1. anatase TiO2 in I41/amd, +1.12% shear strain between [001] and [100]: GFN1-xTB (tight binding) calculated band gap 1.7 eV; vs expt.: unstrained TiO2 (anatase, I41/amd): band gap 3.2 eV (bulk)
2. HgGe3C2 in P3m1, trigonal: SCAN calculated band gap 0.0 eV
3. Cd3Cu2O5 in Immm, orthorhombic, at the lattice parameters of Ca3Cu2O5: r2SCAN density of states within about 0.2 eV of the Fermi level 0.241 states/eV per atom
4. NaRa2ReO6 in Fm-3m, cubic: PBEsol shear modulus (Hill average) 48.50 GPa, Young's modulus (Hill average) 123.2 GPa, elastic constant C11 156.6 GPa, elastic constant C12 55.42 GPa, elastic constant C44 47.15 GPa